Computed values

We ran GGA-PBE on ordered WSe1.75Te0.25 (space group P3m1) and found that its calculated smallest direct gap is 1.192 eV.

We ran GW (G0W0@PBE) on InF3 (space group Pm-3m) and found that its calculated smallest direct gap is 8.159 eV. Experiment gives InF3 (R-3c) a band gap of 8.2 eV.

We ran vdW-DF-cx+U on FeTi2P2Cl2 (space group Cm) (remark: doubtful: the average over energy may be far from the value at the Fermi level itself, and can even change the other way) and found that its density of states within about 0.2 eV of the Fermi level is 0.611 states/eV per atom.

When Bi2FeAlO6 (space group R3) is calculated with GGA-PBE (remark: doubtful), the mean electron mass is 5.11 m_e.

We ran GFN1-xTB (tight binding) on Zr3S4 (space group Cmmm) (+3% biaxial strain in the (100) plane) and found that its density of states within about 0.2 eV of the Fermi level is 3.652 states/eV per atom and its mean in-plane stress, positive in tension is 2.295 GPa.

When In3GaSe2S2 (space group P3m1) (-3% biaxial strain in the (0001) plane, other dimensions held) is calculated with r2SCAN+rVV10, the lowest optical phonon at the zone centre (negative if imaginary) is 23.22 cm⁻¹.

We ran SevenNet-0 (machine-learned potential) on fcc Sn and found that its bulk modulus is 48 GPa. In experiments on Sn (I41/amd), the bulk modulus is 58.2 GPa (cast).

We ran DFT-LDA on AlS (space group I4/mcm) (at 2 GPa) (remark: doubtful) and found that its density of states within about 0.2 eV of the Fermi level is 0.079 states/eV per atom.